Simulation summary

[r2SCAN meta-GGA] orthorhombic NbBi2CaO8 [Cmmm, #65]: unscreened plasma energy of free electrons = 2.51 eV, least unscreened plasma energy over polarisations = 1.17 eV, lowest plasmon = 1.35 eV, interband onset = 0.67 eV, width of clear window above plasmon = 0.72 eV, sunlight absorbed by an opaque piece = 77 %
[r2SCAN meta-GGA] orthorhombic AuAgCaSr [Amm2, #38]: unscreened plasma energy of free electrons = 4.44 eV, least unscreened plasma energy over polarisations = 3.86 eV, lowest plasmon = 7.97 eV, plasmonic quality −ε1/ε2 at 633 nm = 0.46, sunlight absorbed by an opaque piece = 37 %, daylight through a 10 nm film = 43 %
[r2SCAN meta-GGA] SrPtSi3 [I4mm]: unscreened plasma energy of free electrons = 4.78 eV, least unscreened plasma energy over polarisations = 4.09 eV, lowest plasmon = 16.12 eV, plasmonic quality −ε1/ε2 at 633 nm = 0.23, sunlight absorbed by an opaque piece = 42 %, daylight through a 10 nm film = 37 %
[r2SCAN meta-GGA] orthorhombic V3SiC [Cmcm, #63]: unscreened plasma energy of free electrons = 3.12 eV, least unscreened plasma energy over polarisations = 2.44 eV, lowest plasmon = 20.52 eV, plasmonic quality −ε1/ε2 at 633 nm = 0.08, sunlight absorbed by an opaque piece = 42 %, daylight through a 10 nm film = 24 %